{"compound": "low-density amorphous InGaZnO₄ (5.24 g/cm³)", "system": "In atom (neighbours O at 2.07, 2.14, 2.16, 2.20, 2.28 and 2.60 Å; nearest metal Ga at 2.88 Å; 3.92 Å from the defect) at an O vacancy (charge +2; the missing O was bonded to 1 In, 1 Ga and 1 Zn; nearest metals Zn at 2.2 Å, Ga at 3.0 Å, Zn at 3.4 Å, In at 3.4 Å and Zn at 3.4 Å)", "method": "LAK on r2SCAN geometries", "remark": "such values missed their lab check, which had only other elements; a learned potential made the glass; the structure isn't a minimum in HSE06; includes a lasting rearrangement of the glass; the sign means little, as η is near 1", "quadrupole coupling constant C_Q of ¹¹⁵In [MHz]": -294, "quadrupolar asymmetry parameter ηQ": 0.95}